First-principles data

Cs₂Pb₂Cl₃IBr₂ (Pmm2) (biaxially strained by +2% in the (001) plane) was studied in GGA-PBE, where its me* equals 0.22 m₀.
Within GGA-PBE, BaPb₂As₂O₈ (P1) (biaxially strained by -1% in the (010) plane) is found to have a me* of 0.52 m₀.
Within RPBE, Al₄P₃As (R3m) is found to have a me* of 0.33 m₀.
As measured, Nb2O5 (α) has an electron mass of 4 m_e (oxygen-deficient, n-type, Seebeck effect). Within PW91, R-Nb2O5 (C2/m) (+2% uniaxial strain along [100], other dimensions held) is found to have a me* of 0.67 m₀.